Calculated properties

| Crystal | Space group | Theory | Result | lab value |
|---|---|---|---|---|
| HgTlF6 | No. 2 | r²SCAN+rVV10 shifted to the HSE06 gap | refractive index at long wavelengths 1.91; electronic permittivity 3.64; refractive index at 589 nm 2.40; birefringence at long wavelengths 0.347; birefringence at 589 nm 1.284; onset of direct absorption at 1 per μm 2.02 eV | - |
| PuLiRbS3 | No. 63 | r²SCAN+rVV10 shifted to the HSE06 gap | refractive index at long wavelengths 2.36; electronic permittivity 5.55; refractive index at 589 nm 2.97; birefringence at long wavelengths 0.427; birefringence at 589 nm 1.120; onset of direct absorption at 1 per μm 2.17 eV | - |
| NbCs2OCl5 | No. 107 | r²SCAN+rVV10 shifted to the HSE06 gap | refractive index at long wavelengths 1.81; electronic permittivity 3.28; refractive index at 589 nm 1.86; birefringence at long wavelengths 0.030; birefringence at 589 nm 0.050; Abbe number 23 | - |
| KSrAsO4·8H2O | No. 109 | r²SCAN shifted to the HSE06 gap | refractive index at long wavelengths 1.51; electronic permittivity 2.28; refractive index at 589 nm 1.52; birefringence at long wavelengths 0.009; birefringence at 589 nm 0.010; Abbe number 69 | - |
| C20H19ClN2O | No. 1 | r²SCAN+rVV10 shifted to the HSE06 gap | refractive index at long wavelengths 1.82; electronic permittivity 3.32; refractive index at 589 nm 1.88; birefringence at long wavelengths 0.263; birefringence at 589 nm 0.322; Abbe number 17 | - |
| KSrScBr6 | P-31c | r²SCAN+rVV10 shifted to the HSE06 gap | refractive index at long wavelengths 1.75; electronic permittivity 3.08; refractive index at 589 nm 1.79; birefringence at long wavelengths 0.014; birefringence at 589 nm 0.015; Abbe number 27 | - |
| PaCs3Se4 | No. 65 | r²SCAN+rVV10 shifted to the HSE06 gap | refractive index at long wavelengths 2.17; electronic permittivity 4.70; refractive index at 589 nm 2.35; birefringence at long wavelengths 0.190; birefringence at 589 nm 0.267; onset of direct absorption at 1 per μm 2.48 eV | - |
| Cs2KTlO3 | C2/m | r²SCAN+rVV10 shifted to the HSE06 gap | refractive index at long wavelengths 1.90; electronic permittivity 3.61; refractive index at 589 nm 1.98; birefringence at long wavelengths 0.095; birefringence at 589 nm 0.116; Abbe number 12 | - |
| La3PuO7 | Cmcm | r²SCAN shifted to the HSE06 gap | refractive index at long wavelengths 2.03; electronic permittivity 4.13; refractive index at 589 nm 2.08; birefringence at long wavelengths 0.052; birefringence at 589 nm 0.049; Abbe number 28 | - |
| BaCoSe2O6 | No. 62 | r²SCAN+U shifted to the HSE06 gap | refractive index at long wavelengths 1.88; electronic permittivity 3.55; refractive index at 589 nm 1.92; birefringence at long wavelengths 0.080; birefringence at 589 nm 0.086; Abbe number 35 | - |
| KHAs2O6 | No. 14 | r²SCAN shifted to the HSE06 gap | refractive index at long wavelengths 1.66; electronic permittivity 2.75; refractive index at 589 nm 1.68; birefringence at long wavelengths 0.016; birefringence at 589 nm 0.016; Abbe number 53 | - |
| C15H14FNO4 | No. 7 | r²SCAN+rVV10 shifted to the HSE06 gap | refractive index at long wavelengths 1.69; electronic permittivity 2.87; refractive index at 589 nm 1.72; birefringence at long wavelengths 0.148; birefringence at 589 nm 0.162; Abbe number 34 | - |
| Pu2PbCl8 | No. 12 | r²SCAN+rVV10 shifted to the HSE06 gap | refractive index at long wavelengths 1.79; electronic permittivity 3.22; refractive index at 589 nm 1.83; birefringence at long wavelengths 0.085; birefringence at 589 nm 0.094; Abbe number 37 | - |
| PbSe | P63mc | r²SCAN+rVV10 shifted to the HSE06 gap | refractive index at long wavelengths 3.70; electronic permittivity 13.7; refractive index at 589 nm 4.86; birefringence at long wavelengths 0.346; birefringence at 589 nm 0.583; onset of direct absorption at 1 per μm 0.75 eV | PbSe (Fm-3m): refractive index = 4.6 (at 3000 nm); PbSe (rock-salt, Fm-3m): electronic permittivity = 25.2 |
| WCs6P4 | No. 186 | r²SCAN+rVV10 shifted to the HSE06 gap | refractive index at long wavelengths 2.45; electronic permittivity 5.99; refractive index at 589 nm 2.93; birefringence at long wavelengths 0.030; birefringence at 589 nm 0.331; onset of direct absorption at 1 per μm 1.62 eV | - |
| Rb2CaTa2O7 | I4/mmm | r²SCAN shifted to the HSE06 gap | refractive index at long wavelengths 1.94; electronic permittivity 3.76; refractive index at 589 nm 1.98; birefringence at long wavelengths 0.055; birefringence at 589 nm 0.056; Abbe number 33 | - |